{"formula": "orthorhombic Ac1 Cl1 Te1", "sg": "Pnma", "xc": "r2SCAN+rVV10", "avg. Bader charge (Ac) [e]": 2.05, "avg. Bader charge (Te) [e]": -1.23, "avg. Bader charge (Cl) [e]": -0.82}
{"formula": "rhombohedral Co1 Ir1 La6 Pt2", "sg": "R3", "xc": "DFT-r2SCAN", "avg. Bader charge (La) [e]": 1.24, "avg. Bader charge (Co) [e]": -1.60, "avg. Bader charge (Ir) [e]": -1.99, "avg. Bader charge (Pt) [e]": -1.92}
{"formula": "orthorhombic Au2 Ga1 Mg8", "sg": "Immm", "xc": "DFT-r2SCAN", "avg. Bader charge (Mg) [e]": 1.46, "avg. Bader charge (Au) [e]": -4.15, "avg. Bader charge (Ga) [e]": -3.35}
{"formula": "tetragonal Cs1 H4 K3", "sg": "I4/mmm", "xc": "r2SCAN+rVV10", "avg. Bader charge (Cs) [e]": 0.73, "avg. Bader charge (K) [e]": 0.79, "avg. Bader charge (H) [e]": -0.78}